DFT results

At the r2SCAN+rVV10 level, Co (0001) bonded to BaF2 (111) (remark: this method failed a lab check: a work of adhesion's change between two substrates) shows a work of separation of 0.56 J/m², a work of adhesion (at most twice the metal's surface energy) of 0.56 J/m² and a contact angle of 141 degrees.
According to r2SCAN+rVV10, a Ba3V2O8 (0001)/AlF3 (10-11) stack has a work of separation of 0.18 J/m², a shortest distance across of 2.85 Å and an interface dipole of -0.29 eV.
At the r2SCAN+rVV10 level, a CuAlTe2 (110)/cubic CuI (110) stack shows a work of separation of 0.72 J/m², a shortest distance across of 2.50 Å and an interface dipole of 0.31 eV.
At the r2SCAN+rVV10 level, a CaCd2As2 (0001)/CaCN2 (01-12) stack shows a work of separation of 0.69 J/m², a shortest distance across of 2.37 Å and an interface dipole of 0.77 eV.
At the r2SCAN+rVV10 level, Im-3m Mo(110) on Cmcm InVO4(001) (remark: this method failed a lab check: work of separation) shows a work of separation of 2.21 J/m².
According to r2SCAN+rVV10, a tetragonal HfO2 (101)/WS2 (0001) stack has a work of separation of 0.35 J/m², a shortest distance across of 2.92 Å and an interface dipole of 0.08 eV.
At the r2SCAN+rVV10 level, a TbAs (100)/Zr3AlN (001) stack shows a work of separation of 1.82 J/m², a shortest distance across of 2.62 Å and a contact potential of 0.41 eV.
At the r2SCAN+rVV10 level, P63/mmc PtSb(10-10) on Pm-3m Ti3InN(100) shows a work of separation of 1.97 J/m², a shortest distance across of 2.55 Å and a contact potential of 1.01 eV.
At the r2SCAN+rVV10 level, a BaMoO3 (100)/Ba3SnO (100) stack shows a work of separation of 2.68 J/m², a shortest distance across of 2.13 Å and a contact potential of 0.36 eV.
According to r2SCAN+rVV10, a cubic CuI (110)/InGaAs2 (100) [zincblende (110)] stack, coincidence cell 3 has a work of separation of 0.41 J/m², a shortest distance across of 2.28 Å and an interface dipole of 0.50 eV.
At the r2SCAN+rVV10 level, a hexagonal CdS (10-10)/Fe3Al2Si3 (001) stack shows a work of separation of 1.41 J/m², a shortest distance across of 2.27 Å and an interface dipole of 0.21 eV.
According to r2SCAN+rVV10, Mo (110) bonded to baddeleyite-type HfO2 (001) (remark: this method failed a lab check: a work of adhesion's change between two substrates) has a work of separation of 2.21 J/m², a work of adhesion (at most twice the metal's surface energy) of 2.21 J/m² and a contact angle of 110 degrees.